First-principles data

Task: estimate the ωB97M-V//ωB97X-D3(BJ) result for the gas-phase reaction HCl + SiF(OSiH3)3 → HF + SiCl(OSiH3)3 (second reactant: a molecular model of a fluoride; surface modeled: silica) (remark: not checked against measurements).
Answer: molar Gibbs energy change on reaction at 300 °C and a pressure of 1 bar 50.2 kJ/mol and molar Gibbs energy change on reaction at 400 °C and a pressure of 1 bar 50.2 kJ/mol